Computed values

Compound	Space group	Case	Functional	Remark	Result
Ge₃Si₇	No. 44	-	PBEsol	-	formation energy 0.01 eV/atom
Cs₂RbMg₃H₉	No. 166	uniaxial strain ∥ [112̄0]: -1%	SG4	-	volume 15.5 Å³/atom
Cs2Pb2O3	I213	-	PBEsol	-	highest zone-centre vibration of the computed cell 574.5 cm⁻¹
InGa4PAs4	R3m	at 2 GPa	HSE06	-	lowest optical phonon at the zone centre (negative if imaginary) 40.09 cm⁻¹
HfTiGe₄	No. 38	-	r2SCAN	-	density of states within about 0.2 eV of the Fermi level 0.303 states/eV per atom
InAl2N3	I-4m2	-3% uniaxial strain along [110]	PET-MAD-S 1.6 (machine-learned potential)	-	mean lattice thermal conductivity at 300 K 102.3 W/(m K); lattice thermal conductivity across the c axis at 300 K 124.7 W/(m K); mean lattice thermal conductivity at 300 K with a single isotope of each element 103.0 W/(m K)
InScCu₂O₂Te₂	No. 99	-	PBEsol	without LO-TO splitting	highest zone-center phonon frequency 498 cm-1
Ba₃SrTa₂O₉	No. 164	biaxial ε_∥ = +2%, (0001) plane	r2SCAN	-	lowest optical phonon at the zone centre (negative if imaginary) -82.78 cm⁻¹; mean electronic relative permittivity 4.114; long-wavelength refractive index (mean over directions) 2.028; birefringence (extraordinary less ordinary index) -0.054
Ga₅AlAs₂Sb₄	No. 156	-	PET-OMAD-S (machine-learned potential)	-	lowest optical phonon at the zone centre (negative if imaginary) 29.70 cm⁻¹
SrGeF	No. 166	-	PBEsol	doubtful	mean electronic relative permittivity 9.960; long-wavelength refractive index (mean over directions) 3.156
W2Si	P-3m1	on the lattice of W2Al	BEEF-vdW	-	resistivity times mean free path, ρλ (in the basal plane) 7.209 10⁻¹⁶ Ω m²; resistivity times mean free path, ρλ (along c) 5.276 10⁻¹⁶ Ω m²
Ru₄AlSn₃	No. 229	-	LDA	-	density of states within about 0.4 eV of the Fermi level 0.304 states/eV per atom